DFT results

- GeSi7C8 in P3m1, +1.5% shear strain between [1-100] and [0001]: GFN1-xTB (tight binding) E<sub>strained</sub> − E<sub>unstrained</sub> 0.889 meV per atom, shearing stress (τ) 1.661 GPa
- CuMnSb in I-4m2: DFT (PBEsol) V/N 17.8 Å³/atom
- Ge<sub>2</sub>Sb<sub>2</sub>Te<sub>5</sub> in Cm: r2SCAN meta-GGA cell parameter a 13.60 Å, lattice parameter b 6.084 Å, c 9.591 Å, D<sub>calc</sub> 5.954 g/cm³, ⟨d<sub>NN</sub>⟩ 2.817 Å, lattice parameter β (conventional cell) 133.8 degrees [experiment: Ge2Sb2Te5 (phase not stated): density 6.15 g/cm³ (approximate)]
- AuCrS2 in P-3m1: RPBE calculated bandgap 0.00 eV
- Fe2SbCl, sheet, on the lattice of Fe2AsCl: DFT (PBEsol) density of states within about 0.2 eV of the Fermi energy 0.385 states/eV per atom, spin polarization near E<sub>F</sub> 33.18 %, maximum local spin moment 2.373 μ_B
- Na<sub>2</sub>Br<sub>3</sub> in R-3c: r2SCAN meta-GGA density of states within about 0.2 eV of the Fermi energy 0.952 states/eV per atom
- ZrPt2NiGe4 in Pm: DFT (PBEsol) heat of formation -0.45 eV atom⁻¹
- HgZnCl4, sheet, +3% uniaxial strain in its plane, at right angles to a shortest lattice vector: r2SCAN+rVV10 calculated minimum vertical band gap 3.044 eV
- WMoS4 in P-6m2, -3% biaxial strain in the (0001) plane: GFN1-xTB (tight binding) (remark: doubtful: it relaxed to a cell whose proportions differ from the given one's by over 8%) conduction-band effective mass 1.00 m₀
- AlPb<sub>2</sub>TaO<sub>6</sub> in Pmm2: DFT (PBE) directionally averaged hole effective mass (harmonic mean) 0.507 m₀
- Bi<sub>2</sub>O<sub>3</sub> in Fdd2: DFT (PBEsol) D<sub>calc</sub> 9.407 g/cm³, ⟨d<sub>NN</sub>⟩ 2.203 Å, cell parameter a 10.81 Å, lattice parameter b 17.03 Å, c 3.574 Å, average Bi-site bond length (4 nearest neighbors) 2.304 Å [experiment: Bi2O3 (P21/c): density 9.33 g/cm³ (296.45 K)]
- NbSe<sub>2</sub>, 2D form: SCAN electron work function 5.66 eV